Computed values

## Ta2Nb2CN [P3m1]
hybrid DFT (HSE06) results
volume per atom: 14 Å3/atom